## CuRh$_{2}$MgY$_{4}$ in P4/mmm, No. 123
r2SCAN meta-GGA results
CIELAB lightness: 68
CIELAB red-green coordinate a*: 0.00
CIE b*: -4
C*: 4

## Rh$_{4}$CoV$_{4}$ in I4/mmm, No. 139
r2SCAN meta-GGA results
CIELAB lightness: 85
CIELAB red-green coordinate a*: 1
CIE b*: -3
C*: 3

## AuRhCa in Imma, No. 74
r2SCAN meta-GGA results
CIELAB lightness: 82
CIELAB red-green coordinate a*: -1
CIE b*: 5
C*: 5

## Ba2RuAuN in P4/mmm
r2SCAN+rVV10 results
CIELAB lightness: 74
CIELAB red-green coordinate a*: 0.00
CIE b*: 12
C*: 12

## BaW$_{16}$O$_{56}$P$_{4}$ in C2/m, No. 12
r2SCAN+U results
CIELAB lightness: 36
CIELAB red-green coordinate a*: 38
CIE b*: -1
C*: 38

## AgZr$_{3}$N in Pm-3m, No. 221
r2SCAN meta-GGA results
CIELAB lightness: 76
CIELAB red-green coordinate a*: -3
CIE b*: -2
C*: 4

## La3Ag3In8 in Immm
r2SCAN meta-GGA results
CIELAB lightness: 81
CIELAB red-green coordinate a*: 1
CIE b*: 1
C*: 1

## Sn$_{4}$IrRh$_{3}$ in Pm, No. 6
r2SCAN meta-GGA results
CIELAB lightness: 79
CIELAB red-green coordinate a*: -1
CIE b*: 6
C*: 6